Simulation summary

- Ag4La5Ru [P4/mmm, tetragonal]: r²SCAN states at the Fermi level per eV per atom of its element (La 5d) 1.02, states at the Fermi level per eV per atom of its element (La 4f) 0.11, states at the Fermi level per eV per atom of its element (Ru 4d) 0.55, states at the Fermi level per eV per atom of its element (Ag 4d) 0.073
- Al2Ca3 [C2/c, monoclinic]: r²SCAN states at the Fermi level per eV per atom of its element (Ca 3d) 0.40, states at the Fermi level per eV per atom of its element (Al 3p) 0.65
- Zr2Mo4Zn3C3 [C2/c]: r²SCAN states at the Fermi level per eV per atom of its element (Zr 4d) 0.56, states at the Fermi level per eV per atom of its element (Mo 4d) 0.90, states at the Fermi level per eV per atom of its element (Zn 3d) 0.019, states at the Fermi level per eV per atom of its element (C 2p) 0.094
- CGaY3 [Pm-3m, cubic]: r²SCAN states at the Fermi level per eV per atom of its element (Y 4d) 0.10, states at the Fermi level per eV per atom of its element (Ga 4s) 0.001, states at the Fermi level per eV per atom of its element (Ga 4p) 0.037, states at the Fermi level per eV per atom of its element (C 2p) 0.009
- La4BiPTe2 [P2/m]: r2SCAN+rVV10 states at the Fermi level per eV per atom of its element (Te 5p) 0.073
- Al3Ca2Ge2MgPt [Amm2, orthorhombic]: r²SCAN states at the Fermi level per eV per atom of its element (Ca 3d) 0.25, states at the Fermi level per eV per atom of its element (Pt 5d) 0.079, states at the Fermi level per eV per atom of its element (Al 3p) 0.28, states at the Fermi level per eV per atom of its element (Ge 4s) 0.010, states at the Fermi level per eV per atom of its element (Ge 4p) 0.40
- Mn6Si5 [Ibam, orthorhombic]: r²SCAN states at the Fermi level per eV per atom of its element (Mn 3d) 0.43, states at the Fermi level per eV per atom of its element (Si 3p) 0.097
- P3Sc8SeTe4 [R-3m, rhombohedral]: r²SCAN states at the Fermi level per eV per atom of its element (Sc 3d) 0.72, states at the Fermi level per eV per atom of its element (P 3p) 0.039, states at the Fermi level per eV per atom of its element (Te 5s) 0.004, states at the Fermi level per eV per atom of its element (Te 5p) 0.075, states at the Fermi level per eV per atom of its element (Se 4p) 0.042
- BiIn2O8W [Cmmm, orthorhombic]: r²SCAN states at the Fermi level per eV per atom of its element (Bi 6s) 0.31, states at the Fermi level per eV per atom of its element (Bi 6p) 0.019, states at the Fermi level per eV per atom of its element (In 5s) 0.005, states at the Fermi level per eV per atom of its element (In 5p) 0.010, states at the Fermi level per eV per atom of its element (W 5d) 0.15, states at the Fermi level per eV per atom of its element (O 2p) 0.11
- La12MgFe6 [Im-3]: r²SCAN states at the Fermi level per eV per atom of its element (La 5d) 0.87, states at the Fermi level per eV per atom of its element (La 4f) 0.094, states at the Fermi level per eV per atom of its element (Fe 3d) 0.61
- LaN3W [Amm2, orthorhombic]: r²SCAN states at the Fermi level per eV per atom of its element (La 5d) 0.021, states at the Fermi level per eV per atom of its element (La 4f) 0.017, states at the Fermi level per eV per atom of its element (W 5d) 0.047, states at the Fermi level per eV per atom of its element (N 2p) 0.079
- IrNbRu2 [P4/mmm, tetragonal]: r²SCAN states at the Fermi level per eV per atom of its element (Nb 4d) 0.48, states at the Fermi level per eV per atom of its element (Ru 4d) 1.10, states at the Fermi level per eV per atom of its element (Ir 5d) 0.60
- Al4NiPtY2 [Amm2, orthorhombic]: r²SCAN states at the Fermi level per eV per atom of its element (Y 4d) 0.58, states at the Fermi level per eV per atom of its element (Ni 3d) 0.25, states at the Fermi level per eV per atom of its element (Pt 5d) 0.13, states at the Fermi level per eV per atom of its element (Al 3p) 0.25
- IrMg4Zn [I4/mcm, tetragonal]: r²SCAN states at the Fermi level per eV per atom of its element (Ir 5d) 0.53, states at the Fermi level per eV per atom of its element (Zn 3d) 0.010
- Ce3LiNa4Se8 [R-3m, rhombohedral]: r2SCAN+rVV10 states at the Fermi level per eV per atom of its element (Ce 5d) 0.007, states at the Fermi level per eV per atom of its element (Ce 4f) 4.74, states at the Fermi level per eV per atom of its element (Se 4p) 0.005
- Mn3O5 [P-1, triclinic]: r2SCAN+U states at the Fermi level per eV per atom of its element (Mn 3d) 0.35, states at the Fermi level per eV per atom of its element (O 2p) 0.15
- Cu3ZrSe4 [P-43m]: r²SCAN states at the Fermi level per eV per atom of its element (Cu 3d) 1.01, states at the Fermi level per eV per atom of its element (Zr 4d) 0.53, states at the Fermi level per eV per atom of its element (Se 4p) 1.05
- Hf4P5Sc [R-3m, rhombohedral]: r²SCAN states at the Fermi level per eV per atom of its element (Sc 3d) 0.40, states at the Fermi level per eV per atom of its element (Hf 5d) 0.59, states at the Fermi level per eV per atom of its element (P 3p) 0.094
- Co5Fe2 [C2/m, monoclinic]: r²SCAN states at the Fermi level per eV per atom of its element (Fe 3d) 0.36, states at the Fermi level per eV per atom of its element (Co 3d) 0.70
- Ba3MgZn7 [Cmcm]: r²SCAN states at the Fermi level per eV per atom of its element (Ba 5d) 1.41, states at the Fermi level per eV per atom of its element (Zn 3d) 0.008
- CuMnS4Sn [Imma, orthorhombic]: r²SCAN states at the Fermi level per eV per atom of its element (Cu 3d) 0.22, states at the Fermi level per eV per atom of its element (Mn 3d) 0.49, states at the Fermi level per eV per atom of its element (Sn 5s) 0.020, states at the Fermi level per eV per atom of its element (Sn 5p) 0.019, states at the Fermi level per eV per atom of its element (S 3p) 0.29
- Ti5In4Al [P4/mmm]: r²SCAN states at the Fermi level per eV per atom of its element (Ti 3d) 0.96, states at the Fermi level per eV per atom of its element (In 5s) 0.010, states at the Fermi level per eV per atom of its element (In 5p) 0.14, states at the Fermi level per eV per atom of its element (Al 3p) 0.13
- Au11GaLa [C2/m, monoclinic]: r²SCAN states at the Fermi level per eV per atom of its element (La 5d) 0.66, states at the Fermi level per eV per atom of its element (La 4f) 0.087, states at the Fermi level per eV per atom of its element (Au 5d) 0.079, states at the Fermi level per eV per atom of its element (Ga 4s) 0.088, states at the Fermi level per eV per atom of its element (Ga 4p) 0.38
- S5Sr4Y [I4/m, tetragonal]: r2SCAN+rVV10 states at the Fermi level per eV per atom of its element (Sr 4d) 0.32, states at the Fermi level per eV per atom of its element (Y 4d) 0.88, states at the Fermi level per eV per atom of its element (S 3p) 0.034